formula, space group, system, method, remark, result
amorphous InGaZnO4 generated with a cooling rate of 3 K/ps, -, "O atom (bonded to 3 Ga at 1.90 to 1.98 Å), defect-free, quenched sample 3", r²SCAN with semicore states, such values missed their lab check; a learned potential made the glass, ¹⁷O quadrupolar coupling constant C_Q 3.41 MHz
gaseous ZnMe(OPh)⁺, -, "doublet, cation of: methyl(phenoxo)zinc", ωB97X-D3(BJ), -, ZPE correction 3.554 eV
amorphous silicon oxycarbide with 9% C and no H (modelled as Si42C10O64), -, "reaction Si-C + H2O → Si-OH + H-C of one molecule with one Si-C bond, at one 1.94 Å bond picked for a low transition state, with the attacked Si bonded to 3 O and 1 C, and the leaving C to 4 Si at angles of 106°, 110° and 114° to the bond, in the product", r²SCAN+rVV10, the glass is a bond-switching model, distance of the departing carbon atom from the attacked silicon atom 3.20 Å; internuclear distance r between the attacked silicon and the oxygen of the attacking molecule 1.64 Å; distance between the O of the molecule and the transferred H 2.24 Å; distance between the leaving C and the transferred H 1.08 Å
reaction Ni(Me-amd)* + H* → Ni* + HMe-amd* on Ni/Si-terminated NiSi(111), -, "HMe-amd: N,N'-dimethylacetamidine, Me-amd: N,N'-dimethylacetamidinate", optB88-vdW//rev-vdW-DF2, "the same calculation in rev-vdW-DF2 missed its lab check; the saddle is only one stage's, and another may be higher; DFT didn't follow the whole path", activation energy relative to the separately adsorbed reactants 1.58 eV
wurtzite zinc oxide, -, "N_O-N_O, charge +1, spin 1/2, about C1 symmetry, nucleus: Zn with 3 O at 1.91 to 1.93 Å and 1 N at 2.10 Å, 2.1 Å from the atom with the most spin", PBEsol on HSE06 geometries, this charge is never the stable one; the isotropic part lacks core polarization, a_iso(⁶⁷Zn) 16.5 MHz; ⁶⁷Zn dipolar hyperfine coupling T (A∥ = a_iso + 2T) 3.14 MHz
clean Mo(110) surface, -, "Mo(CO)6 adsorbed on a full inhibitor layer of butanoic acid (bound by nPrCOOH → C4H7O* + O* + ½ H2; 3.9 per nm²), 1.54 nm² cell", r²SCAN+rVV10, -, minimum C(molecule)–H(inhibitor) distance 2.69 Å; height of the precursor Mo atom above the topmost heavy atom of the undisturbed layer 2.0 Å; adsorbate net charge from Bader analysis -0.02 e
CH2CNHCH2* → CH2CNHCH* + H* on Rh(111), -, -, optB88-vdW//rev-vdW-DF2, not checked against measurements, "reaction energy E_rxn, non-interacting separate adsorbates 0.05 eV"
IrI2* → IrI* + I* on Ir(111), -, -, harmonic transition-state theory on rev-vdW-DF2, this method missed its lab check on barriers, "base-10 logarithm of the forward reaction rate constant in s⁻¹ at 200 °C 9.3; base-10 logarithm of the forward reaction rate constant in s⁻¹ at 300 °C 9.8; base-10 logarithm of the forward reaction rate constant in s⁻¹ at 400 °C 10.2; common logarithm of the rate constant of the back reaction in s⁻¹ per site, at 300 °C and unit coverages 9.2"
Dy-substituted GaN in the rocksalt structure (Dy cation-site fraction 33.3%), -, "stress-free, one quasi-random Ga32Dy16N48 cell", LDA, the same calculation in r2SCAN+rVV10 missed its lab check, energy above the wurtzite phase 407.3 meV per formula unit
gaseous CHF2CF2CH2F, -, "name: 1,1,2,2,3-pentafluoropropane", binary-encounter-Bethe (BEB) theory on Hartree-Fock orbitals with an ωB97M-V threshold, not checked against measurements; its ionization threshold is unsure, E(σ_max) for electron-impact ionization 116 eV
the gas-phase dissociation ZnEt2(PMe3)⁻ (in loosely held pieces) → ZnEt(PMe3) + C2H5⁻, -, -, ωB97M-V//ωB97X-D3(BJ), not checked against measurements; the ion is at best metastable; a dipole-bound anion wouldn't show in this basis, dissociation energy at 0 K 2.52 eV
gas-phase dissociation AlH(OSiMe3)⁺ (rearranged) → AlH + OSiMe3⁺ (rearranged), -, -, ωB97M-V//ωB97X-D3(BJ), not checked against measurements, dissociation energy at 0 K 3.73 eV
wurtzite-structure ZnO with 25% of its cation sites occupied by Ca, -, "(0001) film at -1% biaxial strain, one quasi-random Zn36Ca12O48 cell", r2SCAN, not checked against measurements, vL along c at constant D 6.05 km s⁻¹
silicon-I, -, "Au_Si-F_i, charge +1, spin 1/2, about Cs symmetry, nucleus: Au with 6 Si at 2.44 to 2.91 Å and 1 F at 2.57 Å, part of the defect, 2.46 Å from the atom with the most spin", DD-PBE0 on HSE06 geometries, -, Voronoi atomic spin population ρ 0.113 electrons
cubic nickel monoaluminide, Pm-3m, "under a constant hydrostatic pressure of 8 GPa, in tension along [100], other stresses relaxed, stress and strain counted from the hydrostatic state", r2SCAN, past the first instability in r2SCAN, true stress σ at a tensile strain of 55% 51.8 GPa; true stress σ at a tensile strain of 57.5% 52.7 GPa; true stress σ at a tensile strain of 60% 53.3 GPa; true stress σ at a tensile strain of 62.5% 53.7 GPa; true stress σ at a tensile strain of 65% 53.6 GPa; true stress σ at a tensile strain of 67.5% 53.1 GPa
monoclinic TaNi3, P21/m, "r2SCAN structure, axes a < b < c", r²SCAN + SOC, -, "ρλ product (constant mean free path, from the direction-averaged conductivity) 21.7 ×10⁻¹⁶ Ω m²"
isolated antimony atom adsorbed on pristine monoclinic HfO2(-111), -, unreacted with the surface, r²SCAN+rVV10, this method missed its lab check, "adatom binding energy Eb, free-atom reference (positive = bound) 1.22 eV"
the gas-phase dissociative ionization e⁻ + YF → Y + F⁺ + 2 e⁻, -, -, ωB97M-V//ωB97X-D3(BJ), not checked against measurements; an atom's spin-orbit lowering may be too small, thermodynamic energy threshold E_thr at 0 K 24.29 eV
hexagonal ruthenium, P63/mmc, "[-12-10] step (for a miscut toward (0001)) on the (10-11) surface, unreconstructed, terrace ending in a close pair of planes, one layer high, from the vicinal (20-23) surface with terraces 10.8 Å wide, second lowest-energy edge termination in PBEsol, whose least coordinated atom is Ru with 7 neighbours", LDA on rescaled PBEsol geometries, "the same calculation in r2SCAN+rVV10 missed its lab check; depends on the convention for the terraces' area, here their perpendicular projection", formation energy per step-edge period 504 meV; step line energy 188.5 meV/Å
cubic CaSn3, Pm-3m, r2SCAN structure, r²SCAN + SOC + Boltzmann transport with a constant relaxation time, the same calculation in r2SCAN missed its lab check on Hall coefficients for a constant mean free path; the lattice has imaginary phonons at 295 K in one or more functionals, low-field ordinary Hall constant at 295 K (positive if hole-like) 3.51 ×10⁻¹⁰ m³/C
a-In–Ga–Zn–O with cation ratio In:Ga:Zn = 1:1:2, -, "O atom (neighbours Ga at 1.87 Å (which has 4 O), Zn at 1.96 Å (4 O), Zn at 1.99 Å (4 O), Zn at 2.12 Å (4 O); 3.94 Å from the defect) at an O vacancy (charge +2; the missing O was bonded to 2 In and 2 Zn; nearest metals In at 2.0 Å, Zn at 2.4 Å, In at 2.5 Å, Zn at 3.2 Å and Zn at 3.3 Å)", r2SCAN, "not checked against measurements; a learned potential made the glass; includes a lasting rearrangement of the glass; without the cell's charged background, about 0.2 eV higher per unit of positive charge; with the core hole its sign may differ", "initial-state oxygen 1s core-electron binding energy minus its mean value in the film without defects 0.88 eV; O 1s binding energy shift in the initial-state approximation, relative to the same atom without the defect 0.95 eV"
ZnEt2 adsorbed on bare anatase TiO2(101), -, "coverage 0.52 per nm², intact", r²SCAN+rVV10, -, deformation energy of the substrate 0.26 eV; deformation energy of the adsorbate 0.42 eV; interaction energy of the deformed adsorbate and surface -1.70 eV; nonlocal dispersion contribution to the adsorption energy -0.45 eV
surface reaction CH2OH_ads → CH2_ads + OH_ads at the Al-terminated (001) surface of θ-CuAl2, -, -, harmonic transition-state theory on optB88-vdW//rev-vdW-DF2, the same calculation in rev-vdW-DF2 missed its lab check on barriers, "base-10 logarithm of the forward reaction rate constant in s⁻¹ at 200 °C 9.2; base-10 logarithm of the forward reaction rate constant in s⁻¹ at 300 °C 10.0; base-10 logarithm of the forward reaction rate constant in s⁻¹ at 400 °C 10.5; common logarithm of the rate constant of the back reaction in s⁻¹ per site, at 300 °C and unit coverages -8.5"
H-covered AlN(0001), -, "reaction H(g) + H* → H2(g) (abstraction by a radical) at a surface Al atom, H on three top atoms in four, 1.00 nm² cell", r²SCAN+rVV10, this method missed its lab check on barriers; no saddle was found, "E_act, measured from the start of the reaction coordinate 0.00 eV; overall barrier height, largest energy difference between any state and a later, higher one, counting desorption 0.44 eV"